Simulation summary

At the r²SCAN level, Ba2InVO6 (P4/mmm) (on the lattice of Ba2InNbO6) shows an average nearest-neighbor distance ⟨d<sub>NN</sub>⟩ of 2.162 Å and an average distance from the V site to its 6 nearest neighbors of 1.978 Å. At the revPBE level, ZrAl3-type Pd3In (I4/mmm) (started as I4/mmm (form 1)) shows a volume of 17 Å³/atom. According to PBE, InZn<sub>2</sub>Mn<sub>3</sub> (P4/mmm, No. 123) has a crystal density of 7.644 g/cm^3, an average nearest-neighbor distance ⟨d<sub>NN</sub>⟩ of 2.674 Å, a lattice parameter a of 2.888 Å, a c-axis lattice parameter of 10.69 Å and an average distance from the In site to its 12 nearest neighbors of 2.872 Å. According to PBEsol, ordered Co<sub>2</sub>Hf<sub>0.5</sub>Zr<sub>0.5</sub>Si<sub>2</sub> (C2/m, No. 12) (shear strain of +1.8% between the [001] and [010] directions) has an electronic DOS in a window of about ±0.2 eV centered on the Fermi energy of 0.545 states/eV per atom.